DFT results

MnCoPt$_{6}$Pd$_{2}$Ni$_{2}$ in Pm was studied in OFR2, where its magnetic moment equals 0.80 μB/atom. Within CAM-B3LYP, the Sc$_{\mathrm{Mg}}$ defect in MgMoN$_{2}$ in P6$_{3}$/mmc (1 out of 8) is found to have a calculated gap between filled and empty levels of 0.000 eV. A neutral Cd interstitial in CdPd3O4 in Pm-3n (32-atom cell) was studied in OFR2, where its density of states within about 0.4 eV of the Fermi level equals 0.249 states/eV per atom. perovskite SmRhO$_{3}$ was studied in sX-LDA, where its magnetic moment equals 1.00 μB/atom.